## Si substituting for Mo at the asymmetric 60° grain boundary (-9 3 4)/(-5 -1 20) in C11b MoSi2, 6.63 antisite defects per nm², lowest-energy structure found
r²SCAN results
remark: not checked against measurements; a lower structure may exist
mean energy change per antisite atom on segregation from a substitutional site in bulk MoSi$_{2}$ (negative if bound): -3.34 eV